DFT results

1. NiCuIn2 (P2/m): DFT (PBEsol) average distance from the Cu site to its 10 nearest neighbors 2.646 Å